Q: What does r²SCAN ΔSCF on r²SCAN+rVV10 geometries give for a C atom (in C5HF6O2; bonded to 3 F and C; one of 2 alike) of reacted hexafluoroacetylacetone (enol) (split into C5HF6O2 (on Al) and H (on O)) on clean α-Al2O3(0001) (adsorbate coverage of 0.73 per nm²) (remark: not checked against measurements; other products may be lower; less sure, as electrons probably drifted into a level that the hole pulls down)?
A: The C 1s core-level shift (CLS) referenced to C in gas-phase hfacH bound to 3 F and C with bond lengths to heavy atoms of 1.32, 1.34, 1.35 and 1.54 Å is -0.71 eV and the final-state (screening) part of the C 1s shift (relative to C bonded to 3 F and C in gaseous Hhfac, 1.32, 1.34, 1.35 and 1.54 Å from its heavy neighbours) is -0.89 eV.

Task: estimate the PBEsol ΔSCF on r²SCAN+rVV10 geometries result for a C atom (in CH3; bonded to 3 H, and to Si of the surface) of reacted AlMe3 (split into C2H6Al (on O) and CH3 (on Si)) on amorphous SiO2 with 4.1 Si-CH3 groups/nm² (adsorbate coverage of 0.69 per nm²) (remark: not checked against measurements; one small patch, and a learned potential made the glass; other products may be lower).
Answer: C 1s photoelectron binding-energy shift ΔE_b, taking C bonded to 3 H and Al in gaseous (CH3)3Al as zero -0.27 eV

Q: What does r²SCAN ΔSCF on r²SCAN+rVV10 geometries give for a C atom (in C11H24HfN3; bonded to H, 2 C and Hf; one of 5 alike) of reacted HfCp(NMe2)3 (split into C9H17HfN2 (on O) and C2H7N (with H from the slab, with no bond to the surface)) on non-crystalline HfO2 carrying 6.7 OH per nm² of surface (adsorbate coverage of 0.84 per nm²) (remark: not checked against measurements; one small patch, and a learned potential made the glass; other products may be lower)?
A: The ΔE_B(C 1s) vs. C bonded to H, 2 C and Hf in HfCp(NMe2)3(g) is -1.67 eV, the initial-state part of the C 1s shift (relative to C bonded to H, 2 C and Hf in gaseous HfCp(NMe2)3) is -0.73 eV and the final-state (screening) part of the C 1s shift (relative to C bonded to H, 2 C and Hf in gaseous HfCp(NMe2)3) is -0.94 eV.

Q: What does HSE06 ΔSCF on r²SCAN+rVV10 geometries give for a C atom (in C6H10; bonded to 2 H and 2 C; one of 2 alike) of reacted 3-hexyne (inserted into a surface Si-Si bond) on OH/H-terminated Si(100)-(2×1) (one of each per dimer, all OH on the same side of the dimer row) (adsorbate coverage of 0.85 per nm²) (remark: not checked against measurements; other products may be lower)?
A: The core-level C 1s binding-energy shift (relative to C bonded to 2 H and 2 C in gaseous hexyne) is -1.92 eV.

Task: estimate the RPBE ΔSCF on r²SCAN+rVV10 geometries result for a C atom (bonded to 3 H and C; C-C 1.53 Å; one of 2 alike) of intact adsorbed GaEt3 on bare RuAl(110) (coverage 1.00 per nm²) (remark: not checked against measurements; partly dissociated, with a bond stretched by over 18%; at best metastable, as a reacted form is lower).
Answer: ΔBE (C 1s, adsorbate-free surface WF added) vs. C bonded to 3 H and C in TEGa gas -1.11 eV

Q: What does r²SCAN ΔSCF on r²SCAN+rVV10 geometries give for a C atom (in C4H10AlO; bonded to 3 H and C; 2.8 Å above the adsorbate-free surface's top heavy atom) of reacted AlMe2(OiPr) (split into C4H10AlO (on Mo) and CH3 (on Mo)) on adsorbate-free Mo(110) (adsorbate coverage of 0.89 per nm²) (remark: not checked against measurements; other products may be lower)?
A: The core-level C 1s binding-energy shift (relative to C bonded to 3 H and C in gaseous AlMe2(OiPr), after adding the adsorbate-free surface's work function) is -0.88 eV, the initial-state part of the C 1s shift (relative to C bonded to 3 H and C in gaseous AlMe2(OiPr), after adding the adsorbate-free surface's work function) is 1.92 eV and the final-state (screening) part of the C 1s shift (relative to C bonded to 3 H and C in gaseous AlMe2(OiPr), after adding the adsorbate-free surface's work function) is -2.80 eV.

Task: estimate the RPBE ΔSCF on r²SCAN+rVV10 geometries result for a C atom (in C14H17Ru; bonded to 2 H and C, and to 2 Ru of the surface) of the adsorbed product of the step Ru(EtCp)2 → C14H17Ru* + H* (Ru(EtCp)2 dissociates at a C-H bond of an ethyl's CH3) on O(2×2)/Ru(0001) surface with hcp-site O at 1/4 ML coverage (adsorbate coverage of 0.99 per nm²) (remark: not checked against measurements; the product may have lower forms).
Answer: ΔE_B(C 1s) after adding the work function Φ of the adsorbate-free surface, relative to C bound to H, 2 C and Ru in gaseous (EtCp)2Ru (1.43, 1.43 and 2.18 Å from its non-H neighbors) -1.09 eV

Task: estimate the r²SCAN ΔSCF on r²SCAN+rVV10 geometries result for a C atom (in C5H5; bonded to H and 2 C, and to Ir of the surface; C-C 1.49 Å, C-surface Ir 2.11 Å) of the adsorbed product of the step RuCp2 → Ru(C5H5)* + C5H5* on bare Ir(111) (coverage 0.98 per nm²) (remark: not checked against measurements; the product may have lower forms).
Answer: binding-energy shift ΔE_B of the C 1s level from that of C bound to H, 2 C and Ru in gaseous Cp2Ru after addition of the adsorbate-free surface's work function φ -0.61 eV, initial-state part of the C 1s shift (relative to C bonded to H, 2 C and Ru in gaseous RuCp2, after adding the adsorbate-free surface's work function) 1.78 eV and final-state (screening) part of the C 1s shift (relative to C bonded to H, 2 C and Ru in gaseous RuCp2, after adding the adsorbate-free surface's work function) -2.39 eV